1. tetragonal Sr3PbSe4 (strontium lead selenide) [I4/mmm], (001) slab: r2SCAN+rVV10 surface energy 0.47 J/m2
2. D023-ZrGa3, H at an interstitial site: DFT-r2SCAN binding energy of one added H atom -0.70 eV, volume that one added H atom takes up 3.4 Å³, change of the cell's net moment with one H atom added 0.00 μB
3. Y2Cu2O5 [Pna21], (102) surface: DFT-r2SCAN (remark: may be polar) surface energy 1.15 J/m2
4. tetragonal Ca2Co14B (calcium cobalt boride) [P42/mnm]: DFT-r2SCAN volume 12.7 Å³/atom